ZrPt2S3Se3 in P3m1 by v2-sregTM → calculated minimum direct energy gap 1.035 eV
Co2NiCu3Sn2 in Pm by SevenNet-0 (machine-learned potential) → mean atomic volume 13.5 Å^3/atom
ZrTaGa4 in No. 191, using the ZrScGa4 cell parameters by r2SCAN → calculated electronic band gap 0.00 eV
NbV2Si in No. 40, under biaxial strain of +1% in the (100) plane, other dimensions fixed by PET-MAD-S 1.6 (machine-learned potential) → E(ε) − E(0) 3.287 meV per atom, average in-plane stress (tensile positive) 3.685 GPa
PbTi4O9 in No. 5 by PBEsol → formation energy from the elements -2.81 eV atom⁻¹
Ti3AuIn2 in No. 123 by HSE06 (remark: doubtful: it includes the strain energy of another functional's geometry) → formation energy from the elements -0.25 eV atom⁻¹
Fe2AlGe in No. 42, spin-restricted by r2SCAN → density of electronic states g(E) within roughly 0.4 eV on either side of the Fermi level 0.837 states/eV per atom
SnBrI in No. 62, +1% equibiaxial strain in (001) by LDA → calculated minimum direct energy gap 2.265 eV
La3RuSn in No. 69, using the La3RuGa cell parameters by PBEsol → density of electronic states g(E) within roughly 0.2 eV on either side of the Fermi level 0.934 states/eV per atom
ZrSeS in No. 115, +0.5% axial strain in the [100] direction by GFN1-xTB (tight binding) → E(ε) − E(0) 0.056 meV per atom, uniaxial tensile stress (negative in compression) 0.169 GPa
C5FeO5 in No. 15, -1.2% equibiaxial strain in (100) by HSE06+D3 (remark: doubtful) → orientationally averaged effective hole mass (harmonic average) 6.547 m₀
Ni12MgSi3 in P4/mmm by PBEsol → aggregate shear-wave velocity V_S 3.504 km s⁻¹, Debye temperature (elastic) 529.5 K
Ta5Sn2C3 in No. 166 by MS-PBEl (remark: doubtful: it includes the strain energy of another functional's geometry) → formation energy from the elements -0.40 eV atom⁻¹
CaAgZnSi2 in No. 22, F222 configuration by SevenNet-l3i5 (machine-learned potential) → bulk elastic modulus 71 GPa
ZrNi2In5 in No. 139 by PBEsol → formation energy from the elements -0.22 eV atom⁻¹
YHfPt6 in Amm2 by MACE-MPA-0 (machine-learned potential) → bulk elastic modulus 217 GPa